Simulation summary

Formula  Case  Theory  Remark  Result
elementary step CH* → C* + H* on Al3Sc(111) (Al/Sc-terminated)  -  optB88-vdW//rev-vdW-DF2  the same calculation in rev-vdW-DF2 missed its lab check  activation barrier from the adsorbed reactant 1.45 eV
the reaction cyclo[C(CH2CH3)CH2CH2CH2CH2]* → cyclo[C(CH2CH3)CH2CH2CH2CH]* + H* on Ru(10-15)  -  rev-vdW-DF2  this method missed its lab check  activation barrier from the adsorbed reactant 0.04 eV
TiCl4* dissociation into TiCl3* and Cl* on Si-terminated C54 TiSi2(111) with 8.8 Si adatoms per nm²  surface cell area 1.36 nm²  r2SCAN+rVV10//rev-vdW-DF2  the same calculation in rev-vdW-DF2 missed its lab check on clean surfaces' barriers  activation barrier from the adsorbed reactant 0.30 eV; energy of the transition state relative to the gas-phase reactant -0.23 eV; energy of the transition state less that on the clean surface, both relative to the gas 0.29 eV
the reaction CH2CN* → CH2* + CN* on Al/Co-terminated CoAl(110)  -  RPBE//rev-vdW-DF2  -  activation barrier from the adsorbed reactant 1.05 eV
SiCl3N(CH3)2_ads → SiCl2N(CH3)2_ads + Cl_ads on silicon-terminated tetragonal MoSi2(112)  -  RPBE//rev-vdW-DF2  the saddle is mainly another motion than the bond's breaking; the reactant is unbound in this method, so this means little  activation barrier from the adsorbed reactant 0.98 eV
dissociation of HfCl2* into HfCl* and Cl* on the Si-terminated HfSi(210) surface (lattice parameters b < c < a)  -  RPBE//rev-vdW-DF2  -  activation barrier from the adsorbed reactant 1.22 eV
Al(CH3)Cl2(a) → Al(CH3)Cl(a) + Cl(a) on the Ni(111) facet  -  rev-vdW-DF2  this method missed its lab check; a bond is so stretched that an adsorbate may be little more than its pieces  activation barrier from the adsorbed reactant 0.03 eV
dissociation of adsorbed Mo(NH2)I3 into adsorbed Mo(NH2)I2 and I on Mo/N-terminated β-Mo2N(001)  -  optB88-vdW//rev-vdW-DF2  the same calculation in rev-vdW-DF2 missed its lab check; the program warned about an electronic state; close to its periodic image, so may depend on the cell's size; further bonds break past the saddle  activation barrier from the adsorbed reactant 0.23 eV
reaction Ti(N(CH3)2)2Cl* → Ti(N(CH3)2)2* + Cl* on N/Ti-terminated TiN(100)  -  optB88-vdW//rev-vdW-DF2  the same calculation in rev-vdW-DF2 missed its lab check  activation barrier from the adsorbed reactant 0.98 eV
the reaction vtms* → Si(CH3)2(CHCH2)* + CH3* on Cu(111)  vtms: vinyltrimethylsilane, SiC5H12  r2SCAN+rVV10//rev-vdW-DF2  the same calculation in rev-vdW-DF2 missed its lab check  activation barrier from the adsorbed reactant 1.32 eV; energy of the transition state relative to the gas-phase reactant 0.41 eV
CHCCCH(a) → CHCCC(a) + H(a) on the Mo(110) facet  -  optB88-vdW//rev-vdW-DF2  the same calculation in rev-vdW-DF2 missed its lab check  activation barrier from the adsorbed reactant 0.95 eV; energy of the transition state relative to the gas-phase reactant -4.53 eV
CH2NH2* → CHNH2* + H* step on the Si-terminated IrSi(011) slab (axes b < a < c)  -  rev-vdW-DF2  this method missed its lab check  activation barrier from the adsorbed reactant 0.78 eV
the reaction cyclo[CH2CH2CHCHCH]* → CpH* + H* on Rh(111)  -  r2SCAN+rVV10//rev-vdW-DF2  the same calculation in rev-vdW-DF2 missed its lab check; the saddle is mainly another motion than the bond's breaking; the slab's lower magnetic state isn't used  activation barrier from the adsorbed reactant 0.38 eV
reaction Al(CH2CHCH2)(N(CH3)2)* → Al(N(CH3)2)* + CH2CHCH2* on Al/Ir-terminated IrAl(110)  -  r2SCAN+rVV10//rev-vdW-DF2  the same calculation in rev-vdW-DF2 missed its lab check  activation barrier from the adsorbed reactant 0.40 eV
surface decomposition of AlH(CH3)2* to Al(CH3)2* + H* on the Al termination of Al3Ta(110)  -  rev-vdW-DF2  this method missed its lab check; the top lies below the separated reactants or products  activation barrier from the adsorbed reactant 0.45 eV; energy of the transition state relative to the gas-phase reactant -1.25 eV
reaction AlH(N(CH3)2)2* → AlH(N(CH3)2)* + N(CH3)2* on Al-terminated θ-CuAl2(001)  -  RPBE//rev-vdW-DF2  -  activation barrier from the adsorbed reactant 0.42 eV; energy of the transition state relative to the gas-phase reactant -0.85 eV